- Fr₄NpF₁₀ (I4/m): DFT-r2SCAN saturation magnetisation μ_0M_s 0.031 T